When Ca5V3O12F (P63/m) is calculated with r2SCAN meta-GGA, the calculated bandgap is 4.30 eV. We ran HSE06 hybrid DFT on Cs4Ni3F10 (Cmce) and found that its calculated bandgap is 6.22 eV. When BaGa₂I₄ (C2/m, #12) is calculated with r2SCAN+rVV10, the calculated bandgap is 2.52 eV. When K₃ScCl₆ (P2₁/c, #14) is calculated with HSE06 hybrid DFT, the calculated bandgap is 5.60 eV. When calcium neptunate (CaNpO₄) (C2/m, #12) is calculated with HSE06 hybrid DFT, the calculated bandgap is 2.44 eV. When Pd₂PtCu (Cmmm, #65) is calculated with r2SCAN meta-GGA, the calculated bandgap is 0.00 eV. When Cd3GeO5 (P4/nmm) is calculated with HSE06 hybrid DFT, the calculated bandgap is 1.95 eV. We ran HSE06 hybrid DFT on Mn(PO4)F (P21/c) and found that its calculated bandgap is 2.38 eV. We ran HSE06 hybrid DFT on Na2SmYTe4 (P2/m) (remark: 4f levels left out) and found that its calculated bandgap is 1.76 eV. We ran HSE06 hybrid DFT on thallous triiodide (TlI₃) (R3̄m, #166) and found that its calculated bandgap is 1.34 eV. When NaTlCoCl₄ (P2₁/m, #11) is calculated with HSE06 hybrid DFT, the calculated bandgap is 4.35 eV. We ran HSE06 hybrid DFT on Li₈OsO₆ (P1̄, #2) and found that its calculated bandgap is 1.99 eV. When C₁₆H₁₄O₄ (P1̄, #2) is calculated with HSE06 hybrid DFT, the calculated bandgap is 2.78 eV. When silver bismuth tungstate (AgBiW₂O₈) (C2/m, #12) is calculated with HSE06 hybrid DFT, the calculated bandgap is 3.91 eV. We ran r2SCAN+rVV10 on RbKGeTeSe₂ (C2/m, #12) and found that its calculated bandgap is 0.73 eV. We ran HSE06 hybrid DFT on Bi2Cu2HfO4S2 (I4/mmm) and found that its calculated bandgap is 1.39 eV.